Simulation summary

crystal  symmetry  functional  refractive index (589 nm, 30° from c)  index of refraction for b-polarized light (589 nm)  refractive index at 589 nm in a direction 35° from the a axis
Pb3(SeO3)2Cl2  C2/c  r²SCAN shifted to the HSE06 gap  2.06  2.16  2.21